Simulation summary

Calculations on interstitial oxygen (O_i) in anosovite-type tantalum(V) nitride with DD-RSH-CAM (remark: a lower state may be missing; this method missed its lab check) yield an ε(0/2-) − E_v of 1.84 eV and an E_c − ε(0/2-) of 0.46 eV. Calculations on Er on W's site in 2H-WSe2 in P63/mmc with DD-RSH-CAM (remark: a charge may not be stable; this method missed its lab check; 4f levels left out) yield an ε(2-/3-) − E_v of 1.40 eV and an E_c − ε(2-/3-) of 0.11 eV.